{"compound": "orthorhombic Mn1 Pt2 Sr2", "space_group": "#71", "method": "DFT (r2SCAN)", "stiffness matrix element C11 [GPa]": 128, "stiffness matrix element C12 [GPa]": 58.9, "stiffness matrix element C13 [GPa]": 41.2, "stiffness matrix element C22 [GPa]": 113, "stiffness matrix element C23 [GPa]": 38.8, "stiffness matrix element C33 [GPa]": 103}